r2SCAN gives the praseodymium rhenium oxide Pr3ReO8 (space group P21/c) a valence-band separation Ev1 − Ev2 of 0.00 eV.